We ran GGA-PBE on monoclinic In₂B₂N₃As in Cm (under an applied pressure of 7.5 GPa) and found that its lattice constant a is 12.02 Å, its lattice constant b is 3.273 Å, its lattice constant c is 5.503 Å, its density is 6.237 g/cm³, its mean distance to the nearest neighbour is 1.738 Å and its shortest distance from As to its first shell of neighbours is 2.095 Å.

We ran GGA-PBEsol on a 2D form of MoSe₂ (+1% uniaxial strain along the shortest lattice vector, other dimensions fixed) and found that its electron affinity is 3.85 eV.

When orthorhombic PbSi₃C₂Ge₂ in Cmm2 is calculated with rev-vdW-DF2, the density of states within about 0.2 eV of the Fermi level is 0.268 states/eV per atom.

We ran GGA-PBEsol on tetragonal MoWN in I4₁md (-2% strain applied along the [110] axis) and found that its density of states within about 0.2 eV of the Fermi level is 0.637 states/eV per atom, its energy relative to the unstrained cell is 6.339 meV/atom and its uniaxial stress, positive in tension is -8.400 GPa.

We ran AM05 on tetragonal Cu₂Ir in I4/mmm (biaxially strained by -1.5% in the (110) plane, cell otherwise fixed) and found that its density of states within about 0.2 eV of the Fermi level is 0.862 states/eV per atom, its mean Fermi velocity is 3.852 10⁵ m/s, its energy relative to the unstrained cell is 8.709 meV/atom and its mean in-plane stress, positive in tension is -7.758 GPa.

We ran PET-OMat-S (machine-learned potential) on LiZnPS4 in I-4 (at 0.5 GPa) and found that its lowest optical phonon at the zone centre (negative if imaginary) is 83.73 cm⁻¹.

When tetragonal TaHfSr₂O₆ in P4/mcc is calculated with GGA-PBEsol, the density of states within about 0.4 eV of the Fermi level is 0.223 states/eV per atom.

We ran LDA on monoclinic CSi₅ in C2/m and found that its density of states within about 0.4 eV of the Fermi level is 0.126 states/eV per atom.

We ran GLLB-SC on orthorhombic InBr in Cmcm and found that its mean electron effective mass is 0.26 m_e.

When zinc-blende Si₀.₅Ge₀.₅ in F-43m is calculated with GFN1-xTB (tight binding), the shear modulus (Hill average) is 39.23 GPa, the Young's modulus (Hill average) is 100.5 GPa, the elastic constant C11 is 114.6 GPa, the elastic constant C12 is 57.30 GPa and the elastic constant C44 is 48.44 GPa.

We ran LDA on orthorhombic ordered Nb₀.₅Ta₀.₅Si in Cmmm and found that its mean Fermi velocity is 7.303 10⁵ m/s.

We ran r²SCAN on monoclinic Mo₅WN₆ in C2/m (+3% strain applied along the [001] axis) and found that its density of states within about 0.4 eV of the Fermi level is 0.485 states/eV per atom, its energy relative to the unstrained cell is 18.02 meV/atom and its uniaxial stress, positive in tension is 19.34 GPa.

We ran PBE+U on a 2D form of BiMnSbTe₄ (+2.4% equibiaxial in-plane strain) and found that its ionization energy is 4.91 eV.

When Na3FeP2 in Ibam is calculated with GGA-PBE, the formation energy is -0.35 eV/atom.

When orthorhombic Ta₂O₅ in Pbam is calculated with MACE-MPA-0+D3(BJ) (machine-learned potential) (remark: doubtful: it relaxed to a cell whose proportions differ from the given one's by over 8%), the energy relative to the I4/mmm structure is -65.61 meV/atom.

We ran GGA-PBE on orthorhombic ordered Sc₀.₇₅Al₀.₂₅N in Cmmm and found that its lowest optical phonon at the zone centre (negative if imaginary) is 165.3 cm⁻¹.

When alpha-Ga (biaxially strained by -3.6% in the (001) plane, cell otherwise fixed) is calculated with RPBE, the lowest optical phonon at the zone centre (negative if imaginary) is 53.08 cm⁻¹.

When monoclinic Pt₃PdSiGe₃ in Pm (-0.5% biaxial strain parallel to (001)) is calculated with PET-OMAD-S (machine-learned potential), the volume is 15.7 Å³/atom.

We ran GGA-PBEsol on tetragonal TlZnScC₂ in P-4m2 (remark: doubtful: it includes the strain energy of another functional's geometry) and found that its formation energy is 0.72 eV/atom.

When trigonal ordered TlGaSe₁.₅Te₀.₅ in P3m1 is calculated with PBE+D3(BJ), the formation energy is -0.27 eV/atom.

We ran r²SCAN on D023 HfAl3 in I4/mmm (+3% biaxial strain in the (110) plane) and found that its lattice constant a is 4.015 Å, its lattice constant c is 17.57 Å, its density is 6.088 g/cm³, its mean distance to the nearest neighbour is 2.784 Å, its shortest distance from Al to its first shell of neighbours is 2.784 Å and its longest distance from Al to its first shell of neighbours is 3.046 Å. Experiment gives unstrained HfAl3 (I4/mmm) a density of 6.31 g/cm³ (X-ray). Experiment gives unstrained HfAl3 (TiAl3 type (DO22), I4/mmm) a = 3.89 Å (high-temperature form).

We ran PET-OMat-S (machine-learned potential) on tetragonal ordered Mg₀.₂₅Cd₀.₅Zn₀.₂₅Se in I-4 (+1.2% biaxial strain parallel to (001)) and found that its volume is 27.7 Å³/atom.

When orthorhombic Al₂GaGd₂ in Fdd2 is calculated with PBE+U, the net magnetic moment is 3.05 μB/atom.

We ran GGA-PBEsol on orthorhombic SiO₂ in Pna2₁ (+3.6% axial strain along [010] at fixed cross-section) and found that its energy relative to the unstrained cell is 2.226 meV/atom and its uniaxial stress, positive in tension is 1.662 GPa.

We ran HSE03 on hexagonal TaBiC₂ in P6₃mc (at the lattice parameters of BiVC₂) and found that its calculated band gap is 0.96 eV.

When SnGeO4 in P-421m is calculated with PBE+U, the hole mass (harmonic mean over directions) is 1.459 m_e.

When SrAuBi in P63/mmc (+0.5% biaxial strain in the (10-10) plane) is calculated with SevenNet-l3i5 (machine-learned potential) (remark: without LO-TO splitting), the highest zone-center phonon frequency is 90 cm-1.

We ran GGA-PBE on rhombohedral ordered Ba₀.₅Sr₀.₅HfPt₂Bi₂ in R3m and found that its calculated band gap is 0.00 eV.

We ran PBE+D3(BJ) on trigonal ordered W₀.₅Mo₀.₅TaS₄ in P3m1 and found that its lattice constant a is 3.227 Å, its lattice constant c is 24.05 Å, its density is 6.874 g/cm³, its mean distance to the nearest neighbour is 2.434 Å, its shortest distance from Ta to its first shell of neighbours is 2.448 Å and its longest distance from Ta to its first shell of neighbours is 2.452 Å.

We ran r2SCAN+rVV10 on trigonal ordered Hf₀.₂₅Zr₀.₇₅Se₂ in P-3m1 (+1.5% biaxial strain parallel to (0001)) and found that its volume is 26.1 Å³/atom.

When rhombohedral PdCa₄O₆ in R-3c (biaxially strained by -3.6% in the (0001) plane, cell otherwise fixed) is calculated with LAK, the hole mass (harmonic mean over directions) is 1.913 m_e, the energy relative to the unstrained cell is 31.07 meV/atom and the mean in-plane stress, positive in tension is -11.64 GPa.

When a 2D form of ordered W₀.₅Mo₀.₅Te₂ is calculated with HSE06, the ionization energy is 5.10 eV.